{"formula": "NbSi2", "sg": "P6222", "case": "substitutional Co impurity at the Nb site", "xc": "PBEsol on r2SCAN geometries", "magnetic moment on the Co atom [Bohr magnetons]": 0}
{"formula": "ScAl", "sg": "Pm-3m", "case": "Co migration by the vacancy mechanism, on Sc's site, paired with a vacancy of Sc", "xc": "PBEsol on r2SCAN geometries", "local magnetic moment on Co in the most stable configuration [Bohr magnetons]": 0}
{"formula": "Ir", "sg": "Fm-3m", "case": "cobalt impurity atom on the (111) facet, unreconstructed, with the B step (close-packed, with a triangular microfacet), on the vicinal (332) surface with terraces 12.5 Å wide, one Co per 8.1 Å of step, with Co as an adatom on the terrace, in an fcc hollow", "xc": "PBEsol", "magnetic moment on the Co atom [Bohr magnetons]": 1.8}